Calculations on Sb on Si's site near the interface of SiO2 on Si0.75Ge0.25(001) strained to Si (1.7 Å into the amorphous SiO2 from interface 1, at a site bonded to 4 O, Fermi level at the VBM of Si0.75Ge0.25, against rhombohedral Sb and Si) with HISS (remark: one site in one model; includes a wider rearrangement of the stack; not checked against measurements) yield a defect formation energy in charge state +1 of 5.21 eV and a defect formation energy in charge state 0 of 5.44 eV.